At the RPBE-D3//r2SCAN+rVV10 level, Co(CO)3(NO) adsorbed on hydroxylated monoclinic HfO2(-111), with 2.3 terminal OH and 2.3 bridging OH per nm² (coverage 0.76 per nm², intact) (remark: not checked against measurements; a bond of the surface opens) shows an adsorption energy (negative if bound) of -0.17 eV. At the B3LYP-D4/C-PCM level, the second intermediate in the aqueous cleavage of the Ge-H bond of Ge(SiH3)2(OH)-H (a cluster model of SiGe) by OH⁻ (3 further explicit waters, etchant at 1 mol/L, associative path; at this point: with the bond broken and a new group on the center) shows a Ge-H distance (bond to the leaving group) of 3.391 Å. At the r2SCAN+rVV10 level, the reaction Ta(NMe2)5 → C10H29N5Ta* + H* (by C-H scission; Ta(NMe2)5 = pentakis(dimethylamido)tantalum) at a full inhibitor layer of acetic acid (bound by AcOH → C2H3O2* + ½ H2; 7.6 per nm²), less one molecule per cell, on Ru(0001) (clean surface) (1.57 nm² periodic slab model) (remark: not checked against measurements) shows a transition-state energy (relative to the separated reactants) of 1.26 eV, an activation barrier (from the adsorbed state) of 1.87 eV and a shift of the transition-state energy by the inhibitor (inhibited less uninhibited surface, each at its best site) of 3.40 eV. At the transition-state theory on HSE06-D3(BJ)//r2SCAN+rVV10 level, the reaction O-H* + RuO4 → O-RuO3(OH)* at a full inhibitor layer of butyltrihydroxysilane (bound by Si(nBu)(OH)3 + H* → SiC4H11O2* + H2O; 2.8 per nm²), less one molecule per cell, on amorphous SiO2 surface with an OH density of 4.1 nm⁻² (supercell area 1.45 nm², p_gas = 10 Pa) (remark: not checked against measurements; one patch of a glass that a learned potential made; the product can fall back, so it assumes a further step that takes 1 s; the slab has a lower form; with estimated vibrations) shows a log10 of the net rate per site in s⁻¹, ignoring competing reactions (150 °C) of -20.0, a log10 of the net rate per site in s⁻¹, ignoring competing reactions (250 °C) of -18.5 and a log10 of the net rate per site in s⁻¹, ignoring competing reactions (350 °C) of -17.5. According to r2SCAN (VASP), S on Si's site at the intrinsic stacking fault on (111) in Si (Fd-3m) (charge 0) (remark: not checked against measurements) has a segregation energy (on the site nearest the fault plane, negative if bound) of -0.180 eV and a change in the fault energy per 1% of sites (estimated for a dilute random solution) of -4.3 mJ/m². At the ωB97M-V//r2SCAN+rVV10 level, the etch step HF(g) → F (on 1 In) + H (on 1 O) (HF splitting its H-F bond, starting over Zn and O) on amorphous InGaZnO4 surface with an OH density of 6.9 nm⁻² (in-plane supercell area: 1.16 nm2) (remark: not checked against measurements; one patch of a glass that a learned potential made; the surface is metastable, as it has a lower form) shows an adsorption energy before reaction (negative if bound) of -0.75 eV and a reaction energy (from the separated reactants to the product) of -0.72 eV. At the HSE06 level, substitutional Cl at the O site in a-InGaZnO with In:Ga:Zn = 4:2:3 (O site, original bond lengths Ga–O 1.82 Å, Zn–O 1.97 and 2.02 Å, In–O 2.26 Å) (remark: a learned potential made the glass; not checked against measurements; one site in one model; includes a lasting rearrangement of the glass) shows a reaction energy of filling the O vacancy (negative if favourable) (from ½Cl2, charge 0 when empty and +1 when filled, Fermi level at the conduction band minimum) of -1.72 eV and a reaction energy of filling the O vacancy (negative if favourable) (from ½Cl2, charge +2 when empty and +1 when filled, Fermi level at the conduction band minimum) of -1.24 eV. According to PBE0-D3(BJ)//ωB97X-D3(BJ), the reactant complex of the gas-phase abstraction Ni(acac)2 + H → Ni(CH3C(O)CHC(CH2)O)(acac) + H2 (quartet; acac: acetylacetonate) (remark: not checked against measurements; a ground state's spin is unsure) has an enthalpy at 298 K relative to the separated reactants of -2.4 kJ/mol. According to harmonic transition-state theory on r2SCAN+rVV10//rev-vdW-DF2, the reaction MoO2(C2H4)F* → MoO2F* + C2H4* on Mo(110) (remark: the same calculation in rev-vdW-DF2 missed its lab check on barriers) has a log10 of the forward rate constant in s⁻¹ (200 °C) of 7.2, a log10 of the forward rate constant in s⁻¹ (300 °C) of 8.4, a log10 of the forward rate constant in s⁻¹ (400 °C) of 9.1 and a log10 of the backward rate constant in s⁻¹ (300 °C, per site at unit coverages) of 5.5. According to harmonic transition-state theory on r2SCAN+rVV10//rev-vdW-DF2, the reaction cyclo[CH(SiH2)CHCHCHCH]* → (Cp)* + SiH2* on Ni/Si-terminated NiSi(010) (axes b < a < c) (remark: the same calculation in rev-vdW-DF2 missed its lab check on barriers) has a log10 of the forward rate constant in s⁻¹ (200 °C) of 5.9, a log10 of the forward rate constant in s⁻¹ (300 °C) of 7.2, a log10 of the forward rate constant in s⁻¹ (400 °C) of 8.1 and a log10 of the backward rate constant in s⁻¹ (300 °C, per site at unit coverages) of 2.7. According to scalar-relativistic MP2, an isolated pair of neutral Tc and Pb atoms (lowest electronic state found, relative to the separate atoms) (remark: not checked against measurements; lacks spin-orbit coupling, which matters here; less sure, as one determinant describes the pair poorly) has an interaction energy (1.5 Å apart) of 37.14 eV and an interaction energy (2 Å apart) of 2.079 eV. According to LAK on r2SCAN geometries, GaAs (space group F-43m) doped with 6.9×10²⁰ cm⁻³ Si occupying 3.12% of the Ga sublattice (periodically doped with neutral impurities, r2SCAN cell parameters from before doping, excluding SOC) (remark: not checked against measurements) has a number of free electrons per dopant of 1. According to optB88-vdW//rev-vdW-DF2, the reaction SiHCH3* → CH3* + SiH* on Si-terminated PtSi(011) (axes b < a < c) (remark: the same calculation in rev-vdW-DF2 missed its lab check; a stray imaginary mode, so a lower structure may lie near) has an activation barrier from the adsorbed reactant of 1.11 eV. At the HSE06 level, B on Ga's site next to a vacancy of Ga in wurtzite GaN (P63mc) (charge -2, spin 1/2, about C1 symmetry, nucleus: Ga with 4 N at 1.94 to 2.00 Å, 3.25 Å from the atom with the most spin) shows a quadrupole coupling eQVzz/h of ⁶⁹Ga of -6.76 MHz, a field-gradient asymmetry η of 0.81, a net spin on the atom (in its Voronoi cell) of -0.002 electrons and a net p spin on the atom (in its PAW sphere) of -0.001 electrons. At the scalar-relativistic CCSD(T) level, an isolated pair of neutral Li and Cl atoms (lowest electronic state found, relative to the separate atoms) (remark: not checked against measurements) shows an interaction energy (0.4 Å apart) of 306.5 eV, an interaction energy (0.45 Å apart) of 224.1 eV, an interaction energy (0.5 Å apart) of 166.5 eV, an interaction energy (0.6 Å apart) of 97.08 eV, an interaction energy (0.7 Å apart) of 61.33 eV and an interaction energy (0.8 Å apart) of 41.68 eV.